First-principles data

Ru-Al compound Ru2Al3 [I4/mmm], vacancy-mediated migration of Pt, initial configuration Pt on Al site plus V(Al), ground-state pair has Pt shifted to the Ru site; PBEsol on r2SCAN geometries (remark: not checked against measurements; an upper bound; activation energies built on it missed their lab check); migration barrier within the (001) plane 1.44 eV; Em (3D), upper bound 2.92 eV; peak energy of the highest impurity–vacancy exchange step, measured from the most strongly bound impurity–vacancy pair 0.59 eV